Formula; Space group; Case; experiment; Functional; Remark; Magnetization M [μB/atom]
VSe; P63/mmc; biaxially strained by +2% in the (0001) plane; -; PBEsol; not the ground state; 1.04
Mn2Ga2Si; P-3m1; spins alternating (11-20) planes; -; r2SCAN; -; 0.00
MoCrIr6; P4/mmm; -3% uniaxial deformation along [100]; -; MS-PBEl; -; 0.25
HfZrVS6; Cm; ↑↓↑↓ spin stacking of (010) planes; -; HSE06+D3(BJ); -; 0.00
ScIrFeB2; I-4m2; -; -; r²SCAN+rVV10; -; 0.46
Pd2Fe3Co2; Cm; on the lattice of Mn2Fe3Co2; -; HSE06; -; 1.87
Ti2TaFe; I4/mmm; -; -; r2SCAN; -; 0.16
La2Ni3MnSi4; P-4m2; -; -; r2SCAN; -; 0.32
CuMnO2; P-1; -; -; PBE0; -; 0.00
FeWO4Cl; Pmmn; spin spiral, turn angle 90°; -; LDA; -; 0.00
RhCo; Pm-3m; -; -; WC; -; 1.49
PtCoGeSi; P4mm; in the PtTiGeSi lattice; -; r2SCAN; -; 0.21
VZrPt2S8; P3m1; P = 1.5 GPa; -; rev-vdW-DF2; -; 0.09
Ru4NiRh3Co6; Pm; -; -; r2SCAN; -; 1.04
CoAg2Cu2; I4/mmm; -; -; LDA; -; 0.28
RaSrCaFeSe6; F-43m; -; -; HSE06; -; 0.35
Ni; Fm-3m; -; saturation moment per atom = 0.61 μB (fcc); PBEsol; -; 0.65
EuHCl; P4/nmm; +1% uniaxial deformation along [110], cell otherwise fixed; -; MVS; -; 2.33
Co3Cu; P-6m2; biaxially strained by -1.6% in the (0001) plane; -; LDA; -; 1.12
LiMnAsO; Pmma; -; -; WC; -; 0.00
Fe10CoPd; C2/m; +2% uniaxial strain along [010], other dimensions held; -; r²SCAN+rVV10; -; 2.50
rhombohedral BiFeO3; -; -; BiFeO3 (perovskite): saturation moment per atom = 0.01 μB (in a saturating field, 5 K, weak ferromagnetism of canted antiferromagnet, epitaxial film, SQUID magnetometry); TM; -; 0.00
Ni5Cu; P-6m2; biaxially strained by -1.5% in the (0001) plane; -; PBEsol; -; 0.45
Rb3NiO2; P42/mnm; ferromagnetic; -; LDA; -; 0.17
Ca2CrO3Br; P4/nmm; -; -; HSE06+D3(BJ); not the ground state; 0.43
Mg2Cu5O7; Imm2; -; -; PBEsol; -; 0.10
CoRh2Se4; C2/m; -; -; r2SCAN; -; 0.26
MnFe3S4; P-42m; in the MnFe3Se4 lattice; -; rev-vdW-DF2+SOC; -; 0.15
TaCo2Ni; I-4m2; +4.5% shear deformation between [100] and [001]; -; WC; -; 0.40
PdNi; Cmcm; ferromagnetic; -; r2SCAN; -; 0.54
Pu2Rh2In; P4/mbm; +4.5% shear deformation between [110] and [001]; -; PBEsol+D3(BJ); -; 1.96
Ir3Co4; Immm; P = 3 GPa; -; BEEF-vdW; -; 0.74